First-principles data

We ran HSE06 on the zirconium-vacancy pair (Zr_Si–V_Si) in α-quartz silicon dioxide (charge -1, spin 1/2, about C1 symmetry, nucleus: O with 2 Si at 1.61 to 1.62 Å, 2.72 Å from the atom with the most spin) and found that its isotropic ¹⁷O hyperfine coupling a is -4.74 MHz, its axial ¹⁷O hyperfine coupling b (A∥ = a + 2b) is -1.86 MHz, its quadrupole coupling eQVzz/h of ¹⁷O is -5.68 MHz, its field-gradient asymmetry η is 0.14, its net spin on the atom (in its Voronoi cell) is 0.009 electrons and its net s spin on the atom (in its PAW sphere) is 0.001 electrons.
When iron replacing hafnium (Fe_Hf) in monoclinic hafnia in P21/c, monoclinic (charge -2, spin 2, about C1 symmetry, nucleus: O with 2 Hf at 1.96 to 2.05 Å and 1 Fe at 2.09 Å, 2.09 Å from the atom with the most spin) is calculated with PBEsol on HSE06 geometries, the isotropic ¹⁷O hyperfine coupling a is -11.7 MHz, the axial ¹⁷O hyperfine coupling b (A∥ = a + 2b) is -2.17 MHz, the quadrupole coupling eQVzz/h of ¹⁷O is 0.51 MHz and the net spin on the atom (in its Voronoi cell) is 0.058 electrons.
When the boron-hydrogen pair (B_Si–H_i) in sinoite (disilicon dinitride oxide) (charge +1, spin 1/2, about C1 symmetry, nucleus: O with 2 Si at 1.61 to 1.64 Å, 2.77 Å from the atom with the most spin) is calculated with r²SCAN on HSE06 geometries (remark: in a test radical the isotropic part was over 25% off the all-electron value), the isotropic ¹⁷O hyperfine coupling a is -3.77 MHz and the axial ¹⁷O hyperfine coupling b (A∥ = a + 2b) is -4.78 MHz.
We ran r²SCAN on HSE06 geometries on the oxygen vacancy (V_O) in m-zirconium dioxide (charge -1, spin 1/2, on the O site with 4 Zr at a mean 2.21 Å, about C1 symmetry, nucleus: O with 3 Zr at 2.02 to 2.11 Å, 2.1 Å from the atom with the most spin) (remark: in a test radical the isotropic part was over 25% off the all-electron value) and found that its isotropic ¹⁷O hyperfine coupling a is -3.75 MHz and its axial ¹⁷O hyperfine coupling b (A∥ = a + 2b) is -2.28 MHz.
We ran HSE06 on the hydrogen-hydrogen pair (H_i–H_i) in α-aluminum oxide (charge +1, spin 1/2, about C1 symmetry, nucleus: O with 1 H at 1.06 Å and 4 Al at 1.91 to 2.15 Å, 2.14 Å from the atom with the most spin) (remark: this charge is never the stable one) and found that its isotropic ¹⁷O hyperfine coupling a is -49.8 MHz, its axial ¹⁷O hyperfine coupling b (A∥ = a + 2b) is -19.1 MHz, its quadrupole coupling eQVzz/h of ¹⁷O is -4.64 MHz, its field-gradient asymmetry η is 0.48, its net spin on the atom (in its Voronoi cell) is 0.104 electrons and its net s spin on the atom (in its PAW sphere) is 0.006 electrons.